Computed values

CH3CH2OH adsorbed on Mo(110) by rev-vdW-DF2 (remark: this method missed its lab check on binding energies) -> Gibbs free energy change on adsorption (harmonic) at 200 °C and 10 Pa 0.32 eV, Gibbs free energy change on adsorption (harmonic) at 300 °C and 10 Pa 0.57 eV, Gibbs free energy change on adsorption (harmonic) at 400 °C and 10 Pa 0.81 eV